DFT results

1. AlInMg2O5 [No. 194]: r²SCAN+D4 calculated minimum vertical band gap 3.356 eV